DFT results

- Ga₄TeSe₂S [P3m1, trigonal]: MACE-MPA-0+D3(BJ) (machine-learned potential) arithmetic mean of the Voigt and Reuss shear moduli 16.88 GPa, E_VRH 42.87 GPa, elastic modulus C11 70.65 GPa, elastic modulus C12 20.38 GPa, elastic modulus C13 13.50 GPa, elastic modulus C33 49.07 GPa
- Pb₂BiTaS₆ [C2/m, monoclinic]: SevenNet-l3i5 (machine-learned potential) arithmetic mean of the Voigt and Reuss shear moduli 12.61 GPa, E_VRH 35.07 GPa, ν_VRH 0.390, polycrystalline longitudinal sound velocity 3.292 km s⁻¹, speed of sound (shear waves, polycrystal) 1.397 km s⁻¹, ΘD (elastic) 159.5 K
- sphalerite (zinc sulfide): optB88-vdW arithmetic mean of the Voigt and Reuss shear moduli 30.70 GPa, E_VRH 80.50 GPa, elastic modulus C11 96.34 GPa, elastic modulus C12 58.34 GPa, elastic modulus C44 42.34 GPa [observed: shear modulus = 32.3 GPa (sphalerite), Young's modulus = 75 GPa (zincblende), C11 = 104.62 GPa (cubic, single crystal, 298 K, constant E), C12 = 65 GPa (sphalerite, single crystal, 298 K), C44 = 46.13 GPa (cubic, single crystal, 298 K, constant E)]
- cubic tin monophosphide: PET-OMat-S (machine-learned potential) arithmetic mean of the Voigt and Reuss shear moduli 40.96 GPa, E_VRH 101.8 GPa, elastic modulus C11 148.7 GPa, elastic modulus C12 24.36 GPa, elastic modulus C44 30.80 GPa